First-principles data

Task: estimate the r2SCAN result for the recoil ejection of SiH from the surface of Si(100)-(2×1), with one NH2 and one H on each dimer, and every NH2 on the same side of the row (whole SiH group kicked along the outward surface normal, 3 Si–Si bonds to the surface, group's Si atom 2.28 Å below the topmost atom, 1.18 nm² cell, 0 K) (remark: this method missed its lab check on differences between elements' cohesive energies).
Answer: energy to remove a neutral SiH fragment to infinity without any relaxation 7.04 eV